{"formula": "(111)-oriented silicon in which every top surface atom carries one H atom", "case": "etch step (*Si)GeHF2 + HF(g) + H2O(g) → *SiH + GeHF3(g) + H2O(g) (HF breaking the last Ge-Si back bond, with H2O as the proton's relay), 1.15 nm² cell", "xc": "r2SCAN+rVV10", "remark": "its k-points omit Γ, so the gap may be too wide", "vacuum-aligned lowest unoccupied level of the product slab, free of gaseous products [eV]": -3.62}
{"formula": "α-cristobalite SiO2(101) slab terminated by 4.9 single Si–OH groups per nm² of surface", "case": "etch step (*O)3SiBr + HCl(g) → (*O)3SiCl + HBr(g) (HCl replacing Br), 1.63 nm² cell", "xc": "HSE06-D3(BJ)//r2SCAN+rVV10", "vacuum-aligned lowest unoccupied level of the product slab, free of gaseous products [eV]": -1.42}